Simulation summary

Q: What does PBEsol give for a neutral Y interstitial in Y2Pd4ZnSi3 (P-4m2) (30-atom cell)?
A: The density of states within about 0.4 eV of the Fermi energy is 0.452 states/eV per atom.

Q: What does PBEsol give for the (11-20) surface of LaPdAuIn (R3m) (4.7 Å film)?
A: The density of states within about 0.2 eV of the Fermi energy is 0.446 states/eV per atom.

Task: estimate the r2SCAN result for a neutral Mg-on-Ca antisite in Ca4Mg (I4/m) (25-atom cell).
Answer: density of states within about 0.4 eV of the Fermi energy 1.004 states/eV per atom

Task: estimate the r2SCAN+rVV10 result for the (100) facet of SrCrMn2F8 (Cmmm) (10.5 Å thin film) (remark: not the ground state).
Answer: calculated bandgap 0.83 eV